{"compound": "W3Nb on top of amorphous Al2O3", "method": "r2SCAN meta-GGA", "remark": "a learned potential made the glass", "Φm,vac (separated metal slab) [eV]": 3.90, "ideal work of separation with unrelaxed surfaces [J/m^2]": 2.87}